DFT results

r2SCAN+rVV10 gives PdKRbP2 in Cmcm, orthorhombic a mean atomic volume of 27 Å3/atom.
r2SCAN+rVV10 gives Na3Ca4P3O15Te in P63, hexagonal a calculated energy gap of 5.2 eV.